Calculated properties

According to DFT-PBEsol, MnCr4Ir4 (space group Imm2) (remark: not the ground state) has a volume of 12.6 Å³ per atom. At the DFT (r2SCAN) level, ScMnPd2 (space group P4/mmm) shows a formation energy of -0.73 eV per atom.